Computed values

| crystal | symmetry | system | functional | theoretical energy gap [eV] |
|---|---|---|---|---|
| CoRh | I4₁/amd, No. 141 | (1 0 0)-oriented surface, t_film = 5.4 Å | HSE | 0.00 |